DFT results

formula	space group	case	measured	theory	remark	result
Na2LiSbO4	P-6m2	+1% biaxial strain in the (0001) plane, other dimensions held	-	DFT (PBEsol)	-	lowest ω_opt(Γ) (< 0 if imaginary) 94.01 cm⁻¹
Al2InBP4	P3m1, No. 156	+1.5% uniaxial strain along [0001]	-	GFN1-xTB (tight binding)	-	lowest ω_opt(Γ) (< 0 if imaginary) 44.28 cm⁻¹
Li2MgMnPd4	R-3m	-3.6% biaxial strain in the (0001) plane, other dimensions held	-	DFT (PBE)	-	calculated electronic band gap 0.00 eV
GeSi13	Cm, No. 8	-1.5% biaxial strain in the (001) plane	-	MACE-MPA-0 (machine-learned potential)	-	strain energy Es 4.390 meV/atom; average of the two in-plane principal stresses (tension taken as positive) -2.295 GPa
Ga3InN4	P63mc, No. 186	-	-	DFT (PBEsol)	-	lowest ω_opt(Γ) (< 0 if imaginary) 101.0 cm⁻¹
MnCsCl3	R-3m, No. 166	-	formation enthalpy = -228.8 kcal/mol (MnCsCl3-I, rhombohedral, 298 K, solution calorimetry)	WC	not the ground state; doubtful: it includes the strain energy of another functional's geometry	formation energy from the elements -1.49 eV per atom
NiPtFe	P3m1, No. 156	-1.5% biaxial strain in the (0001) plane	-	r2SCAN meta-GGA	-	average DOS within approximately ±0.2 eV of the Fermi level 0.748 states/eV per atom; mean Fermi velocity ⟨vF⟩ 4.513 10⁵ m/s; spin polarisation of the electronic states near the Fermi level -58.80 %; maximum local spin moment 3.072 μ_B
Al4P2AsSb	R3m, No. 160	on the lattice of Ga4P2AsSb	-	PET-OMat-S (machine-learned potential)	-	lowest ω_opt(Γ) (< 0 if imaginary) 49.30 cm⁻¹
TaNbN2	Imm2	+1% uniaxial strain along [001]	-	DFT (PBE)	-	volume per atom 11.0 Å³/atom
Ge3S5Se	P3m1	on the lattice of Sn3S5Se	-	HSE06 hybrid DFT	doubtful: the step to a band edge, which was taken from another method's bands, may not hold here	calculated smallest valence-to-conduction band gap at the same k-point 0.954 eV
FeScBi2O6	R3, No. 146	+3% biaxial strain in the (11-20) plane, other dimensions held	-	DFT (PBEsol)	-	mean nearest-neighbor separation 2.054 Å; shortest Sc nearest-neighbour distance 2.047 Å; distance from scandium to the furthest atom in its first coordination sphere 2.252 Å
AlGa2As3	Imm2, No. 44	-	-	GLLB-SC	-	harmonic mean of the directional hole effective masses 0.169 mₑ
HgMn6Li2O12	P-3, No. 147	-	-	PBE+U	-	net magnetic moment μ 1.01 μ_B/atom
TaTiO4	P-421m, No. 113	-	-	r2SCAN meta-GGA	-	maximum local spin moment 0.795 μ_B
ZrY	P-6m2, No. 187	-	-	DFT (PBE)	-	lowest ω_opt(Γ) (< 0 if imaginary) 84.22 cm⁻¹
GaIn2As2P5	R3m, No. 160	-	-	PET-OMat-S (machine-learned potential)	-	formation energy from the elements -0.01 eV per atom
murashkoite (FeP)	-	-	-	r2SCAN+rVV10	-	net magnetic moment μ 0.00 μ_B/atom
Ba2YNbO6	Fm-3m	-1% biaxial strain in the (111) plane	-	DFT (PBEsol)	-	strain energy Es 2.536 meV/atom; average of the two in-plane principal stresses (tension taken as positive) -2.527 GPa
ZrO2	P42/nmc, No. 137	-	-	r2SCAN meta-GGA	doubtful: it includes the strain energy of another functional's geometry	total-energy difference E − E_Pca21 10.70 meV/atom
WReS4	P-6m2	at 4.5 GPa	-	DFT (PBEsol)	-	average DOS within approximately ±0.2 eV of the Fermi level 0.509 states/eV per atom; maximum local spin moment 0.001 μ_B
Cu4ClI3	Cm, No. 8	at 0.5 GPa	-	DFT (PBEsol)	-	length of lattice vector a 15.09 Å; b-axis length 4.097 Å; cell length c 7.014 Å; mass density 5.779 g/cm³; mean nearest-neighbor separation 2.436 Å; shortest Cl nearest-neighbour distance 2.320 Å
Ge-IV	-	at 1 GPa	-	GFN1-xTB (tight binding)	-	lowest ω_opt(Γ) (< 0 if imaginary) 73.85 cm⁻¹
Al2GaInP4	Pm, No. 6	Pm order with 62% unlike pairs	-	DFT (PBEsol)	-	length of lattice vector a 6.456 Å; b-axis length 3.920 Å; cell length c 6.796 Å; mass density 3.498 g/cm³; mean nearest-neighbor separation 2.379 Å
Ti2CaBaO6	Fm-3m, No. 225	+1% biaxial strain in the (110) plane	-	HSEsol	-	calculated electronic band gap 3.20 eV